Calculated properties

Si vacancy on the Ir/Si-terminated (010) surface of MnP-type IrSi, ideal truncation of the bulk crystal | r²SCAN + transition-state theory with r²SCAN vibrations (remark: this method missed its lab check on pure metals' adatoms; the perfect crystal would probably distort at 0 K; a lower path may exist; this ideal face wouldn't be stable in equilibrium; the crystal distorts easily, so it may depend on the cell; may not be converged with the cell's size) | lg(δD) for surface mass transport, δD in cm³/s, T = 100 °C, across [100], stoichiometric crystal -34.8 | lg(δD) for surface mass transport, δD in cm³/s, T = 300 °C, across [100], stoichiometric crystal -25.6 | lg(δD) for surface mass transport, δD in cm³/s, T = 400 °C, across [100], stoichiometric crystal -23.1
Ni adatom on Ni/Si-terminated fluorite NiSi2(110), ideal truncation of the bulk crystal | PBEsol + transition-state theory with r²SCAN vibrations (remark: the same calculation in r2SCAN missed its lab check on pure metals' adatoms; which defect holds an off-stoichiometry is unsure; a lower path may exist; this ideal face wouldn't be stable in equilibrium) | lg(δD) for surface mass transport, δD in cm³/s, T = 100 °C, across [-110], stoichiometric crystal -43.1 | lg(δD) for surface mass transport, δD in cm³/s, T = 300 °C, across [-110], stoichiometric crystal -30.9 | lg(δD) for surface mass transport, δD in cm³/s, T = 400 °C, across [-110], stoichiometric crystal -27.5